Simulation summary

YTaW4 (space group No. 216), Mo_Ta defect, 1 in 4
functional: DFT (PBE)
DOS within ~0.4 eV of EF: 0.463 states/eV per atom

ullmannite nickel antimony sulfide
functional: DFT-LDA
DOS within ~0.4 eV of EF: 0.478 states/eV per atom

Si3P4 (space group I-43d), neutral P-on-Si antisite, 28-atom cell
functional: PBE+D3
DOS within ~0.4 eV of EF: 0.227 states/eV per atom

Sr2PtAgAs2 (space group No. 187)
functional: DFT (PBEsol)
remark: doubtful: the average over energy may be far from the value at the Fermi level itself, and can even change the other way
DOS within ~0.4 eV of EF: 0.332 states/eV per atom

HfZrCu2Si4 (space group No. 99), neutral N_i defect, 32-atom cell
functional: DFT (PBE)
DOS within ~0.4 eV of EF: 0.303 states/eV per atom

HfZrN2 (space group No. 166), neutral C_i defect, 28-atom cell
functional: r2SCAN meta-GGA
DOS within ~0.4 eV of EF: 0.271 states/eV per atom

Hf2Ti3N5 (space group No. 166), Zr_Ti defect (site 1 of 2), 11.1% Zr
functional: DFT (PBEsol)
DOS within ~0.4 eV of EF: 0.373 states/eV per atom

Sn2GeSi2 (space group Imm2)
functional: r2SCAN+SOC
DOS within ~0.4 eV of EF: 0.076 states/eV per atom